formula  symmetry  system  functional  remark  calculated band gap [eV]  observed
GaPbSiY  P4/mmm, no. 123  -  HISS+SOC  -  0.00  -
Ca3ScNSb2  Immm  +1% uniaxial strain along [010]  r2SCAN  doubtful: the gap is so narrow that the bands may be crossed or inverted  0.11  -
L12 AuCu3  Pm-3m  -  vdW-DF3-opt2  -  0.00  band gap = 0 eV (a metal, no gap)
Au6In5  C2/m, no. 12  uniaxial strain ε = -1.5% along [100]  HSE06  -  0.00  -